Calculated properties

[r2SCAN with semicore states] amorphous InGaZnO4 of low density (5.53 g/cm³), Ga atom (bonded to 5 O at 1.91 to 1.99 Å), defect-free, quenched sample 2 (remark: such values missed their lab check; a learned potential made the glass): quadrupole interaction constant C_Q of the ⁷¹Ga nucleus = 17.3 MHz
[HSE06 on r2SCAN geometries] In-Ga-Zn oxide (amorphous, 2:1:2 metal atomic ratio), Ga atom (bonded to 4 O; 3.91 Å from the defect) at an O vacancy holding one H (charge +1; as H on metal; the missing O was bonded to 2 In and 2 Zn; nearest metals In at 2.1 Å, In at 2.3 Å, Zn at 2.5 Å, Zn at 3.1 Å and In at 3.7 Å) (remark: such values missed their lab check; a learned potential made the glass): quadrupole interaction constant C_Q of the ⁷¹Ga nucleus = -26.4 MHz
[HSE06 on r2SCAN geometries] amorphous In-Ga-Zn oxide (In:Ga:Zn = 2:2:1), Ga atom (bonded to 4 O at 1.82 to 1.87 Å), defect-free, quenched sample 2 (remark: such values missed their lab check; a learned potential made the glass): quadrupole interaction constant C_Q of the ⁷¹Ga nucleus = -15.5 MHz
[LAK on r2SCAN geometries] In-Ga-Zn oxide (amorphous, 1:1:2 metal atomic ratio), Ga atom (neighbours O at 1.85, 1.87 and 1.88 Å; H at 1.61 Å; nearest metal Zn at 2.85 Å; 1.61 Å from the defect) at an O vacancy holding one H (charge -1; as H on metal; the missing O was bonded to 1 Ga and 2 Zn; nearest metals Zn at 1.6 Å, Zn at 1.9 Å, Ga at 2.0 Å, Zn at 2.9 Å and Ga at 3.3 Å) (remark: such values missed their lab check; a learned potential made the glass; it may ionize in a larger cell; metals trap two of the electrons, and in HSE06 such forms are almost never as stable as charge +1): quadrupole interaction constant C_Q of the ⁷¹Ga nucleus = -3.8 MHz, quadrupolar asymmetry parameter η_Q = 0.50
[r²SCAN] In-Ga-Zn oxide (amorphous, 1:3:2 metal atomic ratio), Ga atom (bonded to 4 O; 3.74 Å from the defect) at an O vacancy (charge 0; the missing O was bonded to 2 In, 1 Ga and 1 Zn; nearest metals In at 1.4 Å, Ga at 1.6 Å, In at 2.5 Å, Zn at 2.6 Å and Ga at 3.7 Å) (remark: such values missed their lab check; a learned potential made the glass): quadrupole interaction constant C_Q of the ⁷¹Ga nucleus = -20.1 MHz, quadrupolar asymmetry parameter η_Q = 0.40
[r²SCAN] amorphous In-Ga oxide (In:Ga = 1:1), Ga atom (bonded to 4 O; 3.58 Å from the defect) at interstitial H (charge -1; as H on metal; nearest metals Ga at 1.5 Å, In at 1.9 Å, In at 3.1 Å, Ga at 3.2 Å and Ga at 3.2 Å) (remark: such values missed their lab check; a learned potential made the glass; usually not the lowest form at this charge): quadrupole interaction constant C_Q of the ⁷¹Ga nucleus = 33.7 MHz, quadrupolar asymmetry parameter η_Q = 0.44
[LAK on r2SCAN geometries] a-Ga₂O₃, Ga atom (bonded to 5 O; 3.51 Å from the defect) at interstitial H (charge -1; as H on metal; nearest metals Ga at 1.6 Å, Ga at 2.1 Å, Ga at 2.8 Å, Ga at 2.8 Å and Ga at 3.5 Å) (remark: such values missed their lab check; a learned potential made the glass; usually not the lowest form at this charge): quadrupole interaction constant C_Q of the ⁷¹Ga nucleus = 7.0 MHz
[r²SCAN] In-Ga-Zn oxide (amorphous, 1:1:4 metal atomic ratio), Ga atom (bonded to 4 O at 1.78 to 1.92 Å), defect-free, quenched sample 3 (remark: such values missed their lab check; a learned potential made the glass): quadrupole interaction constant C_Q of the ⁷¹Ga nucleus = -23.1 MHz, quadrupolar asymmetry parameter η_Q = 0.85
[r²SCAN] amorphous In-Ga-Zn oxide (In:Ga:Zn = 3:2:1), Ga atom (bonded to 4 O at 1.81 to 1.99 Å), defect-free, quenched sample 2 (remark: such values missed their lab check; a learned potential made the glass): quadrupole interaction constant C_Q of the ⁷¹Ga nucleus = 28.1 MHz, quadrupolar asymmetry parameter η_Q = 0.42
[r²SCAN] In-Ga-Zn oxide (amorphous, 2:1:1 metal atomic ratio), Ga atom (bonded to 4 O at 1.84 to 1.93 Å), defect-free, quenched sample 6 (remark: such values missed their lab check; a learned potential made the glass): quadrupole interaction constant C_Q of the ⁷¹Ga nucleus = 21.3 MHz, quadrupolar asymmetry parameter η_Q = 0.82
[r²SCAN] In-Ga-Zn oxide (amorphous, 1:2:1 metal atomic ratio), Ga atom (bonded to 4 O; to 5 O without the defect; 2.67 Å from the defect) at interstitial H (charge +1; as a hydroxyl; nearest metals Ga at 2.4 Å, Ga at 2.4 Å, Ga at 2.7 Å, Ga at 2.8 Å and Ga at 3.2 Å) (remark: such values missed their lab check; a learned potential made the glass; includes a lasting rearrangement of the glass; the sign means little, as η is near 1): quadrupole interaction constant C_Q of the ⁷¹Ga nucleus = -14.5 MHz, quadrupolar asymmetry parameter η_Q = 0.90
[LAK on r2SCAN geometries] non-crystalline Ga-Zn oxide of metal composition Ga:Zn = 5:1, Ga atom (bonded to 4 O; 3.52 Å from the defect) at an O vacancy holding one H (charge +1; as H on metal; the missing O was bonded to 3 Ga; nearest metals Ga at 1.8 Å, Ga at 2.2 Å, Ga at 2.4 Å, Ga at 3.3 Å and Ga at 3.5 Å) (remark: such values missed their lab check; a learned potential made the glass): quadrupole interaction constant C_Q of the ⁷¹Ga nucleus = 11.8 MHz
[LAK on r2SCAN geometries] amorphous In-Ga-Zn oxide (In:Ga:Zn = 1:4:1), Ga atom (bonded to 5 O; 3.68 Å from the defect) at interstitial H (charge -1; as a hydroxyl; nearest metals Ga at 2.4 Å, Ga at 2.5 Å, In at 2.6 Å, Ga at 2.7 Å and In at 2.9 Å) (remark: such values missed their lab check; a learned potential made the glass; metals trap two of the electrons, and in HSE06 such forms are almost never as stable as charge +1; includes a lasting rearrangement of the glass): quadrupole interaction constant C_Q of the ⁷¹Ga nucleus = 11.6 MHz
[r2SCAN with semicore states] non-crystalline Ga-Zn oxide of metal composition Ga:Zn = 2:1, Ga atom (bonded to 4 O at 1.80 to 1.94 Å), defect-free, quenched sample 2 (remark: such values missed their lab check; a learned potential made the glass): quadrupole interaction constant C_Q of the ⁷¹Ga nucleus = -30.0 MHz
[HSE06 on r2SCAN geometries] In-Ga-Zn oxide (amorphous, 2:3:1 metal atomic ratio), Ga atom (bonded to 6 O; to 5 O without the defect; 3.72 Å from the defect) at an O vacancy holding one H (charge +1; as H on metal; the missing O was bonded to 1 In and 2 Ga; nearest metals Ga at 1.7 Å, In at 2.0 Å, Ga at 2.8 Å, Ga at 2.9 Å and Ga at 3.3 Å) (remark: such values missed their lab check; a learned potential made the glass): quadrupole interaction constant C_Q of the ⁷¹Ga nucleus = -15.8 MHz
[HSE06 on r2SCAN geometries] In-Ga-Zn oxide (amorphous, 3:1:2 metal atomic ratio), Ga atom (bonded to 4 O; 2.72 Å from the defect) at interstitial H (charge +1; as a hydroxyl; nearest metals Ga at 2.7 Å, In at 2.8 Å, In at 2.8 Å, In at 2.8 Å and Zn at 2.9 Å) (remark: such values missed their lab check; a learned potential made the glass; includes a lasting rearrangement of the glass): quadrupole interaction constant C_Q of the ⁷¹Ga nucleus = -14.6 MHz
[HSE06 on r2SCAN geometries] In-Ga-Zn oxide (amorphous, 1:3:6 metal atomic ratio), Ga atom (bonded to 4 O at 1.80 to 1.94 Å), defect-free, quenched sample 1 (remark: such values missed their lab check; a learned potential made the glass): quadrupole interaction constant C_Q of the ⁷¹Ga nucleus = 27.7 MHz
[r²SCAN] non-crystalline In-Ga oxide of metal composition In:Ga = 2:1, Ga atom (neighbours O at 1.90, 1.91, 1.97 and 2.02 Å; H at 1.72 Å; nearest metal Ga at 3.11 Å; 1.72 Å from the defect) at an O vacancy holding one H (charge +1; as H on metal; the missing O was bonded to 1 In and 2 Ga; nearest metals Ga at 2.1 Å, Ga at 2.5 Å, In at 3.1 Å, Ga at 3.2 Å and Ga at 3.6 Å) (remark: such values missed their lab check; a learned potential made the glass): quadrupole interaction constant C_Q of the ⁷¹Ga nucleus = 13.4 MHz, quadrupolar asymmetry parameter η_Q = 0.15
[LAK on r2SCAN geometries] non-crystalline Ga-Zn oxide of metal composition Ga:Zn = 1:2, Ga atom (bonded to 4 O; to 5 O without the defect; 3.77 Å from the defect) at interstitial H (charge -1; as H on metal; nearest metals Zn at 1.6 Å, Zn at 1.6 Å, Zn at 2.6 Å, Zn at 2.8 Å and Zn at 3.5 Å) (remark: such values missed their lab check; a learned potential made the glass; usually not the lowest form at this charge; includes a lasting rearrangement of the glass): quadrupole interaction constant C_Q of the ⁷¹Ga nucleus = -15.3 MHz
[r²SCAN] non-crystalline In-Ga oxide of metal composition In:Ga = 1:5, Ga atom (bonded to 4 O and 1 H; to 4 O without the defect; 1.83 Å from the defect) at interstitial H (charge -1; as H on metal; nearest metals Ga at 1.7 Å, Ga at 1.8 Å, Ga at 2.3 Å, Ga at 2.8 Å and In at 3.3 Å) (remark: such values missed their lab check; a learned potential made the glass; usually not the lowest form at this charge): quadrupole interaction constant C_Q of the ⁷¹Ga nucleus = -18.5 MHz, quadrupolar asymmetry parameter η_Q = 0.31
[r²SCAN] non-crystalline In-Ga oxide of metal composition In:Ga = 3:1, Ga atom (bonded to 4 O; 2.78 Å from the defect) at interstitial H (charge -1; as H on metal; nearest metals In at 1.8 Å, In at 2.0 Å, Ga at 2.8 Å, In at 3.0 Å and Ga at 3.1 Å) (remark: such values missed their lab check; a learned potential made the glass; usually not the lowest form at this charge; the sign means little, as η is near 1): quadrupole interaction constant C_Q of the ⁷¹Ga nucleus = 19.1 MHz, quadrupolar asymmetry parameter η_Q = 0.90